Simulation summary

Compound, Case, Method, Remark, Result
clean Co(0001) surface, "reaction Ru(tmm)(CO)3 → C7H5O3Ru* + H* (by C-H scission; Ru(tmm)(CO)3 = tricarbonyl(trimethylenemethane)ruthenium) at a full inhibitor layer of aniline (bound by aniline → C6H6N* + ½ H2; 2.0 per nm²), 1.47 nm² cell, gas at 10 Pa", transition-state theory on r2SCAN+rVV10, "not checked against measurements; from a constrained structure, not a true saddle; the inhibitors move aside, over an unknown barrier; the top may be a constrained point on the way into the layer; with estimated vibrations", "log10 of the net rate per site in s⁻¹, ignoring competing reactions (150 °C) -3.2; log10 of the net rate per site in s⁻¹, ignoring competing reactions (250 °C) -2.9; log10 of the net rate per site in s⁻¹, ignoring competing reactions (350 °C) -2.7"
anatase polymorph of TiO2, "(100) film at 0% biaxial strain, space group I41/amd, the ideal anatase cell's axes", DFT-LDA, the same calculation in PBEsol on the r2SCAN+rVV10 structure missed its lab check, optical permittivity along a 6.90; optical permittivity along b 6.90; optical permittivity along c 6.28
unsupported (011) nanosheet comprising 8 cationic layers of orthorhombic Pca21-ZrO2, "polar axis c, with 1 H2O taken up on each face per 38 Å² cell", r2SCAN+rVV10, the same calculation in HSE06 missed its lab check; it may have no barrier to the lower form; sensitive to the arrangement of H; only metastable; the k-mesh can miss a band edge, "ionisation energy (from the bulk band edge, polarization's positive face) 5.93 eV; ionisation energy (from the bulk band edge, polarization's negative face) 7.85 eV"
"H2O2 adsorbed on Si(100)-(2×1), with one F on each dimer atom", "coverage 0.85 per nm², reacted: split into 2 × OH (on Si), 1 O-O bond opened", RPBE-D3//r2SCAN+rVV10, not checked against measurements; other products may be lower, reactive adsorption energy from the gas (negative if exothermic) -5.21 eV